DFT results

Crystal  Theory  Theoretical energy band gap [eV]
NaPO₃-I  DFT-HSE06  7.2